First-principles data

Q: What does r2SCAN+rVV10//rev-vdW-DF2 give for the reaction Ni(acac)2* → Ni(CH3C(O)CC(CH3)O)(acac)* + H* on Al/Ni-terminated NiAl(110) precovered with 4.9 C2H5 per nm² (1.64 nm² cell, acac: acetylacetonate) (remark: the same calculation in rev-vdW-DF2 missed its lab check on clean surfaces' barriers; it binds differently on the clean surface)?
A: The transition-state energy relative to that on the clean surface, both referenced to the gas phase is 1.26 eV.

Task: estimate the RPBE//rev-vdW-DF2 result for the reaction SiH3Cl* → SiH3* + Cl* on Ni/Si-terminated NiSi(111) precovered with 6.9 Cl per nm² (1.16 nm² cell) (remark: the surface itself rearranges; the layer rearranges into a higher form than its reference, and a lower one may exist; the clean surface was searched harder than the layer; DFT didn't follow the whole path; it binds differently on the clean surface).
Answer: transition-state energy relative to that on the clean surface, both referenced to the gas phase 1.67 eV

Task: estimate the r2SCAN+rVV10//rev-vdW-DF2 result for the reaction Si3H8* → SiH3SiH2SiH2* + H* on Si-terminated tetragonal MoSi2(112) precovered with 3.6 (Cp) per nm² (1.65 nm² cell) (remark: the same calculation in rev-vdW-DF2 missed its lab check on clean surfaces' barriers; the layer rearranges into a higher form than its reference, and a lower one may exist; the search may have missed a lower arrangement of the layer; the clean surface's cell may differ in width; it binds differently on the clean surface).
Answer: transition-state energy relative to that on the clean surface, both referenced to the gas phase 0.88 eV

Task: estimate the optB88-vdW//rev-vdW-DF2 result for the reaction Rh(hfac)(CO)2* → Rh(hfac)(CO)* + CO* on Rh(211) precovered with 5.6 CO per nm² (1.78 nm² cell, hfac: hexafluoroacetylacetonate) (remark: the same calculation in rev-vdW-DF2 missed its lab check on clean surfaces' barriers; it binds differently on the clean surface).
Answer: transition-state energy relative to that on the clean surface, both referenced to the gas phase 1.52 eV